Calculated properties

Crystal  System  Functional  Remark  Interaction energy (0.8 Å apart) [eV]  Interaction energy (0.9 Å apart) [eV]  Interaction energy (1 Å apart) [eV]  Interaction energy (1.1 Å apart) [eV]  Interaction energy (1.2 Å apart) [eV]  Interaction energy (1.3 Å apart) [eV]
Y + Ba system (two neutral atoms in free space)  lowest-lying state found, measured from the free-atom dissociation limit  scalar-relativistic ωB97M-V  not checked against measurements  633.0  409.9  276.2  190.1  132.2  92.63